At the SevenNet-0 (machine-learned potential) level, Ti3Co2RuSi3 in Amm2 shows an energy of formation of -0.85 eV per atom. According to MACE-MPA-0 (machine-learned potential), LaY2Fe4Ni5 in C2 has an energy of formation of -0.18 eV per atom. At the DFT-PBEsol level, a (010) slab of Na2CN2 (sodium carbodiimide) in C2/m (4.9 Å film) shows an electron affinity of 1.53 eV. At the DFT-PBEsol level, a neutral Hf vacancy (next to 10 Cu, 2 Ga and 2 Hf) in Hf2Cu3Ga in Fmmm (36-atom cell) shows a density of states within about 0.4 eV of the Fermi level of 0.618 states/eV per atom. At the PET-OMat-S (machine-learned potential) level, Sr2AuN in R3m (remark: without LO-TO splitting) shows a top optical phonon of 347 cm⁻¹. At the DFT-PBEsol level, a (110) slab of Ru (elemental ruthenium) in Fm-3m (16.0 Å film) shows a density of states within about 0.2 eV of the Fermi level of 1.148 states/eV per atom. At the DFT-r2SCAN level, Ca2PtAuN in P4/mmm shows a density of states within about 0.4 eV of the Fermi level of 0.422 states/eV per atom. At the DFT-HSE06 level, a neutral nitrogen vacancy defect (Vac(N)) (next to 3 Ca and 3 Ta) in CaMgTaN3 in P21/m (24-atom cell, from the pure elements) (remark: doubtful: it includes the strain energy of another functional's geometry) shows a defect formation energy of 3.78 eV. At the DFT-HSE06 level, a neutral P-on-In antisite in InAl3PAs3 in Pmm2 (32-atom cell) shows a calculated widest gap near the Fermi level of 0.543 eV. According to DFT-HSE06, a neutral lanthanum vacancy defect (Vac(La)) (site 1 of 3) in La7Bi2SbN2 in I4/mmm (24-atom cell, from the pure elements) (remark: doubtful: it includes the strain energy of another functional's geometry) has a defect formation energy of 0.41 eV. At the DFT-r2SCAN level, a neutral scandium vacancy defect (Vac(Sc)) (12-fold site) in Sc4PtIn3 in P4/mmm (32-atom cell) shows a mean outward shift of the defect site's first shell of neighbours of -0.038 Å and a largest shift of a host atom of 0.063 Å. At the DFT-PBEsol level, TiWMoAl(110) in F-43m (6.6 Å film) shows a surface energy of 2.41 J/m². At the DFT-r2SCAN level, YScAl2 in P4/mmm shows a transverse speed of sound in a polycrystal of 3.312 km/s and an elastic Debye temperature of 395.4 K. At the DFT-r2SCAN level, copper-site gold (Au(Cu)) (next to 8 Al) in Pt2NiCu2Al7 in Cm (25% Au) shows a density of states within about 0.4 eV of the Fermi level of 0.395 states/eV per atom. According to TASK, YIn6(101) in P4/nbm (7.7 Å film) has a calculated band gap of 0.00 eV. According to DFT-PBEsol, the (001) surface of Sc5Co2 in C2/c (6.3 Å film) has a work function of 3.40 eV. According to WC, neutral interstitial hydrogen (H(i)) in CuGa5O8 in F-43m (28-atom cell) has a density of states within about 0.4 eV of the Fermi level of 0.055 states/eV per atom, a net spin moment of the cell of 0.000 μB and a largest spin moment on one atom of 0.000 μB. At the DFT-PBEsol level, germanium-site gallium (Ga(Ge)) in La5Rh2Ge in Fmmm (1 in 4) shows a substitution energy of 0.75 eV. According to MACE-MPA-0 (machine-learned potential), Ca5MgS6(010) in C2/m (17.7 Å film) has a surface energy of 0.87 J/m². According to rev-vdW-DF2, MnFe2Ni4Ga in Amm2 (remark: doubtful: it includes the strain energy of another functional's geometry) has an energy of formation of -0.07 eV per atom. At the MACE-MPA-0 (machine-learned potential) level, the (110) surface of PdAl in P213 (6.9 Å film) shows a surface energy of 1.58 J/m². At the DFT-r2SCAN level, Sr2P(110) in Fd-3m (11.0 Å film) shows a surface energy of 0.68 J/m². At the SevenNet-0 (machine-learned potential) level, Mg3CuS2Te2 in C2 shows a volume of 26.4 Å³ per atom. At the DFT (LDA) level, HfNi7As2(100) in I4/mmm (5.6 Å film) (remark: doubtful: it includes the strain energy of another functional's geometry) shows a surface energy of 2.29 J/m². According to vdW-DF-cx, strontium-site potassium (K(Sr)) (next to 12 Al, 3 Ca and 1 Sr) in Sr3CaAl8 in R3m (1 in 12) (remark: doubtful: it includes the strain energy of another functional's geometry) has a substitution energy of 1.45 eV. At the r2SCAN+rVV10 level, a neutral Cu-on-Ni antisite in NiAg2Cu4 in I4mm (35-atom cell, from the pure elements) (remark: doubtful: it includes the strain energy of another functional's geometry) shows a defect formation energy of -0.16 eV. According to PET-OMAD-S (machine-learned potential), Y6C2NTe3 in C2/m (remark: without LO-TO splitting) has a top optical phonon of 408 cm⁻¹. According to PET-OMat-S+D3(BJ) (machine-learned potential), gallium-site silicon (Si(Ga)) in GaAl3As2Sb2 in P-4m2 (1 in 4) has a substitution energy of 0.93 eV. According to TASK, the (110) surface of CsRbTe3 in Cmc21 (20.5 Å film) has an electron affinity of 2.55 eV. At the DFT-r2SCAN level, antimony-site silicon (Si(Sb)) in RhZnSb in F-43m (1 in 8) shows a substitution energy of 0.18 eV. At the DFT-PBEsol level, zirconium-site tin (Sn(Zr)) in ScHfZr2N in P2/m (1 in 12) shows a substitution energy of 1.03 eV. According to MACE-MPA-0 (machine-learned potential), Mn substituting for Fe (next to 6 Al and 2 Ga) in Fe4GaAl3 in Pmmm (1 in 16) has a substitution energy of 0.03 eV.